First-principles data

Sn2Ge2SeSTe2 in Pm, 1:1 superlattice
functional: DFT-r2SCAN
remark: doubtful: it includes the strain energy of another functional's geometry
E_f: -0.17 eV atom⁻¹

ZrTiGe2 in Pmma
functional: DFT-PBEsol
E_f: -0.59 eV atom⁻¹

VWGe2Si2 in Cmmm
functional: DFT-PBE
E_f: -0.19 eV atom⁻¹

Al2Ga2P3N in Amm2, 1:1 superlattice
functional: PET-OMAD-S (machine-learned potential)
E_f: -0.46 eV atom⁻¹